Calculated properties

compound & space group & functional & remark & result \\
\hline
Al3V(OH)12 & P1 & DFT (r2SCAN) & the magnetic order is undecided & net magnetization 0.1 μ_B/atom \\
YHfNbO$_{6}$ & P$\bar{1}$ & DFT-PBE & - & theoretical direct band gap 3.48 eV \\